Computed values

r²SCAN-D4//PBE0-D3(BJ) gives the gas-phase reaction InMe2(OiPr) → InMe2(OH) + propene (remark: not checked against measurements) a H_TS − H_reactants at 298 K, single step of 235.6 kJ/mol.

ωB97M(2)//PBE0-D3(BJ) predicts that the gas-phase reaction S(OtBu)2 → S(OH)(OtBu) + Me2C=CH2 (remark: not checked against measurements) has a H_TS − H_reactants at 298 K, single step of 221.0 kJ/mol.

ωB97M-V//PBE0-D3(BJ) gives the gas-phase reaction SbH2(NH2) → SbH + NH3 (remark: not checked against measurements; the products need a change of spin) a H_TS − H_reactants at 298 K, single step of 192.5 kJ/mol, a ΔG^‡ for one step at 298 K, 1 bar of 192 kJ/mol, a ΔG^‡ for one step at 500 K, 1 bar of 192 kJ/mol and a ΔG^‡ for one step at 700 K, 1 bar of 192 kJ/mol.

ωB97M-V//ωB97X-D3(BJ) gives the gas-phase reaction Hf(N(CH3)2)3Cp + Si(OH)(NH2)3 → Hf(OSi(NH2)3)(N(CH3)2)3 + CpH (second reactant: a molecular model of a silanol on nitride; surface modeled: silicon nitride) (remark: not checked against measurements; another of the model's groups binds in the highest saddle, which may lie too low) an enthalpic barrier at 298 K from infinitely separated reactants along the singlet reaction path of 18.4 kJ/mol.

CCSD(T)//PBE0-D3(BJ) gives the gas-phase reaction VO(OiPr)3 + HF → VOF(OiPr)2 + iPrOH (remark: not checked against measurements; the barrier from the reactants' complex may be much higher) a one-step activation enthalpy at 298 K relative to the separated reactants of 17.3 kJ/mol.

ωB97M(2)//PBE0-D3(BJ) predicts that the gas-phase reaction ZnMe(NHiPr) → ZnMe(NH2) + propene (remark: not checked against measurements) has a H_TS − H_reactants at 298 K, single step of 268.6 kJ/mol.

r²SCAN-D4//PBE0-D3(BJ) gives the gas-phase reaction GeH3(tBu) → GeH2 + isobutane (remark: the same calculation in ωB97M-V missed its lab check) a H_TS − H_reactants at 298 K, single step of 220.4 kJ/mol.

CCSD(T)//ωB97X-D3(BJ) predicts that the metathesis reaction ZrCl4 + SiH(CH3)3 → ZrHCl3 + SiCl(CH3)3 in the gas phase (remark: not checked against measurements; its basis overbinds saddles with such heavy atoms, so the barrier is probably too low) has an enthalpic barrier at 298 K from infinitely separated reactants along the singlet reaction path of 93.8 kJ/mol.

CCSD(T)//PBE0-D3(BJ) gives the gas-phase reaction Ti(OEt)4 + H2O → Ti(OH)(OEt)3 + EtOH (remark: not checked against measurements; the saddle lies below the separated products; the barrier from the reactants' complex may be much higher) a one-step activation enthalpy at 298 K relative to the separated reactants of 7.3 kJ/mol.

CCSD(T)//PBE0-D3(BJ) gives the gas-phase reaction ZnCl(NEtMe) → ZnHCl + MeN=CHMe (remark: not checked against measurements) a H_TS − H_reactants at 298 K, single step of 168.3 kJ/mol.

ωB97M(2)//PBE0-D3(BJ) gives the gas-phase reaction As(OiPr)3 → AsH(OiPr)2 + Me2CO (remark: not checked against measurements) a H_TS − H_reactants at 298 K, single step of 207.1 kJ/mol.

ωB97M(2)//PBE0-D3(BJ) predicts that the gas-phase reaction Si(NEt2)4 + NH3 → Si(NH2)(NEt2)3 + HNEt2 (remark: not checked against measurements; the barrier from the reactants' complex may be much higher) has a one-step activation enthalpy at 298 K relative to the separated reactants of 182.5 kJ/mol.

ωB97M-V//ωB97X-D3(BJ) predicts that the gas-phase ligand exchange Pt(MeCp)(CH3)3 + AlCl3 → Pt(MeCp)(CH3)2Cl + Al(CH3)Cl2 (remark: not checked against measurements; the saddle lies below the separated products) has an enthalpic barrier at 298 K from infinitely separated reactants along the singlet reaction path of 48.6 kJ/mol.

ωB97M-V//ωB97X-D3(BJ) predicts that the gas-phase reaction Hf(CH3O)3Cp + Si(OH)2(OSiH3)2 → Hf(OSi(OH)(OSiH3)2)(CH3O)3 + CpH (second reactant: a molecular model of a geminal silanol; surface modeled: silica) (remark: not checked against measurements) has an enthalpic barrier at 298 K from infinitely separated reactants along the singlet reaction path of 16.8 kJ/mol.

PW6B95-D3(BJ)//ωB97X-D3(BJ) predicts that the gas-phase protolysis Ir(acac)3 + HCl → Ir(acac)2Cl + Hacac (Hacac: acetylacetone (enol), acac: acetylacetonate) (remark: the same calculation in ωB97M-V missed its lab check on activation energies) has an enthalpic barrier at 298 K from infinitely separated reactants along the singlet reaction path of 110.4 kJ/mol.

PBE0-D3(BJ) gives the gas-phase reaction Sc(NHMe)3 → ScH(NHMe)2 + HN=CH2 (remark: not checked against measurements; the saddle lies below the separated products) a H_TS − H_reactants at 298 K, single step of 137.1 kJ/mol and a S_TS − S_reactants at 298 K and 1 bar, single step of -4 J/(mol K).

ωB97M-V//PBE0-D3(BJ) gives the gas-phase reaction Si(CH3)3(OCH(CH2N(CH3)2)(CH3)) → CH3N(CH3)CH2CHCH2 + Si(CH3)3(OH) (remark: this method missed its lab check on main-group barriers) a transition-state enthalpy relative to reactants at 298 K, one step of 261.2 kJ/mol.

ωB97M(2)//PBE0-D3(BJ) gives the gas-phase reaction Ti(NMe2)(OMe)3 → TiH(OMe)3 + MeN=CH2 (remark: not checked against measurements) a H_TS − H_reactants at 298 K, single step of 188.5 kJ/mol.

RPBE//PBE0-D3(BJ) predicts that the gas-phase reaction Al(CH3CH(CH2)CH3)2(MeCp) → AlH(CH3CH(CH2)CH3)(MeCp) + CH3C(CH2)CH3 (remark: the same calculation in ωB97M-V missed its lab check on main-group barriers) has a transition-state enthalpy relative to reactants at 298 K, one step of 117.6 kJ/mol.

ωB97M-V//PBE0-D3(BJ) gives the gas-phase reaction AlH2(OiPr) → AlH + iPrOH (remark: not checked against measurements) a H_TS − H_reactants at 298 K, single step of 295.7 kJ/mol, a ΔG^‡ for one step at 298 K, 1 bar of 294 kJ/mol, a ΔG^‡ for one step at 500 K, 1 bar of 293 kJ/mol and a ΔG^‡ for one step at 700 K, 1 bar of 292 kJ/mol.

ωB97M-V//ωB97X-D3(BJ) predicts that the gas-phase reaction NH3 + SiH(OSiH3)3 → H2 + Si(NH2)(OSiH3)3 (second reactant: a molecular model of a hydride; surface modeled: silica) (remark: not checked against measurements) has an enthalpic barrier at 298 K from infinitely separated reactants along the singlet reaction path of 136.9 kJ/mol.

PBE0-D3(BJ) gives the gas-phase reaction AsBr3 + H2O → AsBr2(OH) + HBr (remark: not checked against measurements; the barrier from the reactants' complex may be much higher) a one-step activation enthalpy at 298 K relative to the separated reactants of 55.1 kJ/mol and a ΔS_act at 298 K, 1 bar (one step, reactants at infinite separation) of -143 J/(mol K).

PW6B95-D3(BJ)//ωB97X-D3(BJ) gives the gas-phase reaction SiCl3(CH2CH2CH3) + Si(OSiH3)3 → SiCl2(CH2CH2CH3) + SiCl(OSiH3)3 (second reactant: a molecular model of an E′ centre, which is a threefold Si with an unpaired electron; surface modeled: silica) (remark: not checked against measurements) an activation enthalpy at 298 K relative to the separated reactants on the doublet surface of 31.5 kJ/mol.

PW6B95-D3(BJ)//ωB97X-D3(BJ) predicts that the gas-phase reaction HCl + Si(CH3)(OSiH3)3 → CH4 + SiCl(OSiH3)3 (second reactant: a molecular model of a methyl; surface modeled: a low-k organosilicate) (remark: not checked against measurements) has an enthalpic barrier at 298 K from infinitely separated reactants along the singlet reaction path of 148.4 kJ/mol.